Calculated properties

We ran r2SCAN+SOC on the v_Sn^× defect (site 2 of 6) in ordered Sn0.375Ge0.4375Si0.1875 in Pm (32-atom supercell, elemental reference states) (remark: doubtful: it includes the strain energy of another functional's geometry) and found that its E_form is 1.97 eV.
We ran HSE06 on the H_i^× defect in Nb-Pt-Au compound Nb2Pt9Au in P4/mmm (24-atom supercell, elemental reference states) (remark: doubtful: it includes the strain energy of another functional's geometry) and found that its E_form is 0.36 eV.
When the v_Mg^× defect (site 1 of 4) in cadmium magnesium zinc oxide (CdMg4ZnO6) in Cm (36-atom supercell, elemental reference states) is calculated with LDA (remark: doubtful: it includes the strain energy of another functional's geometry), the E_form is 9.08 eV.
When the v_Zr^× defect (site 2 of 3) in yttrium zirconium nitride (YZr5N6) in C2/m (36-atom supercell, elemental reference states) is calculated with SG4 (remark: doubtful: it includes the strain energy of another functional's geometry), the E_form is 3.74 eV.
We ran PET-OMat-S (machine-learned potential) on the Hf_Pt^× defect (next to 12 Pt) in Hf-Pt compound HfPt7 in C2/m (supercell size: 32 atoms, chemical potential limit: Pt-rich) and found that its E_form is 0.77 eV.
When the v_Pt^× defect in Ta-Pt compound TaPt2 in Immm (supercell size: 27 atoms, chemical potential limit: Ta-rich) is calculated with WC (remark: doubtful: it includes the strain energy of another functional's geometry), the E_form is 1.74 eV.
When the v_Se^× defect (next to 3 Ti) in Mo3 Se2 Te6 Ti1 in P3m1 (36-atom supercell, elemental reference states) is calculated with PET-OMat-S (machine-learned potential) (remark: doubtful: it includes the strain energy of another functional's geometry), the E_form is 0.89 eV.
When the v_B^× defect (site 3 of 3) in Al1 As6 B3 Ga2 in Cm (48-atom supercell, elemental reference states) is calculated with r²SCAN, the E_form is 1.82 eV.
When the v_Sb^× defect (next to 6 Hf) in As2 Hf3 Sb2 Zr1 in P3m1 (32-atom supercell, elemental reference states) is calculated with PBEsol, the E_form is 3.81 eV.
When the Hf_Zr^× defect (site 1 of 2) in C3 Hf3 N2 Zr2 in P1 (30-atom supercell, elemental reference states) is calculated with HSE06 (remark: doubtful: it includes the strain energy of another functional's geometry), the E_form is -0.01 eV.
When the Li_i^× defect in Cd1 Pb5 S3 Se3 in Pmm2 (24-atom supercell, elemental reference states) is calculated with PET-OMAD-S (machine-learned potential), the E_form is -0.69 eV.
We ran rev-vdW-DF2 on a neutral Sn vacancy in NbPt6Sn in P4/mmm (32-atom cell, from the pure elements) (remark: doubtful: it includes the strain energy of another functional's geometry) and found that its E_form is 0.33 eV.
We ran PET-OMat-S (machine-learned potential) on the v_Ta^× defect in Ta-Mn-Co compound Ta2MnCo in P4/mmm (32-atom supercell, elemental reference states) and found that its E_form is 2.68 eV.
When the v_Hf^× defect (site 1 of 3) in hafnium niobium molybdenum nitride (Hf3NbMo2N6) in R3 (48-atom supercell, elemental reference states) is calculated with HSE06 (remark: doubtful: it includes the strain energy of another functional's geometry), the E_form is 4.52 eV.
We ran SCAN+rVV10 on a neutral F vacancy in FeVP2O8F2 in P-1 (28-atom cell, from the pure elements) (remark: doubtful: it includes the strain energy of another functional's geometry) and found that its E_form is 3.70 eV.
When the v_Pd^× defect (site 2 of 3) in strontium palladium copper germanide (Sr2Pd4CuGe3) in P-4m2 (30-atom supercell, elemental reference states) is calculated with PBEsol (remark: doubtful: it relaxed to a cell whose proportions differ from the given one's by over 8%), the E_form is 1.54 eV.
When the v_Sn^× defect (site 2 of 2) in tantalum tin selenide (TaSn4Se10) in P-3m1 (45-atom supercell, elemental reference states) is calculated with optB88-vdW (remark: doubtful: it includes the strain energy of another functional's geometry), the E_form is 2.26 eV.
We ran LDA on a neutral In-on-Bi antisite in Au3InSnBi in R3 (24-atom cell, from the pure elements) (remark: doubtful: it includes the strain energy of another functional's geometry) and found that its E_form is -0.06 eV.
When a neutral K interstitial in CsK3Au2Sb2 in Pm (32-atom cell, from the pure elements) is calculated with r²SCAN (remark: doubtful), the E_form is 1.21 eV.
When a neutral Br vacancy (site 1 of 2) in CsSnFBr2 in P-1 (30-atom cell, from the pure elements) is calculated with PBEsol (remark: doubtful: it relaxed to a cell whose proportions differ from the given one's by over 8%), the E_form is 3.00 eV.
When the v_Cd^× defect in magnesium cadmium zinc selenide (Mg4CdZnSe6) in P2/m (48-atom supercell, elemental reference states) is calculated with PBEsol, the E_form is 2.48 eV.
When the v_Mg^× defect in Mg-Y-Ag-Cu compound MgYAgCu in F-43m (32-atom supercell, elemental reference states) is calculated with r²SCAN (remark: doubtful), the E_form is 1.87 eV.
We ran MS1 on the v_Mg^× defect in Mg-Sc-Ir-Ga compound MgScIr4Ga2 in P4/mmm (32-atom supercell, elemental reference states) (remark: doubtful: it includes the strain energy of another functional's geometry) and found that its E_form is 3.18 eV.
We ran AM05 on a neutral Mg-on-Y antisite in Mg3Y3IrAgCu in P3 (27-atom cell, from the pure elements) (remark: doubtful: it includes the strain energy of another functional's geometry) and found that its E_form is 0.87 eV.
We ran LDA on the O_i^× defect in anti-CdCl2-type Y2C (supercell size: 36 atoms, chemical potential limit: C-rich) (remark: doubtful: it includes the strain energy of another functional's geometry) and found that its E_form is -6.70 eV.
When the v_Al^× defect (next to 2 Ag and 10 Cu) in Ag-Cu-Al compound Ag2Cu7Al3 in Imm2 (36-atom supercell, elemental reference states) is calculated with PET-OMat-S (machine-learned potential), the E_form is 1.56 eV.
When a neutral Ag vacancy (site 3 of 3) in Ca4MgAg3 in P4/mmm (32-atom cell, from the pure elements) is calculated with r2SCAN+SOC (remark: doubtful: it includes the strain energy of another functional's geometry), the E_form is 0.67 eV.
We ran r2SCAN+D3(BJ) on the v_O^× defect (3-fold site) in Ge2 In1 Na1 O6 in C2/c (40-atom supercell, elemental reference states) and found that its E_form is 3.57 eV.
We ran SevenNet-l3i5 (machine-learned potential) on the S_i^× defect in cesium nickel sulfide (Cs2Ni3S4) in Fmmm (36-atom supercell, elemental reference states) and found that its E_form is 0.71 eV.
We ran r2SCAN+D3(BJ) on a neutral S vacancy (next to 6 Sr) in RaSr2S3 in P-3m1 (24-atom cell, from the pure elements) and found that its E_form is 5.59 eV.
When a neutral Co vacancy in LaCoN3 in C2/m (30-atom cell, from the pure elements) is calculated with PBEsol, the E_form is 1.60 eV.
When the H_i^× defect in Sc-Pt-Zn compound Sc2Pt9Zn in P4/mmm (24-atom supercell, elemental reference states) is calculated with PET-OMat-S (machine-learned potential), the E_form is 0.39 eV.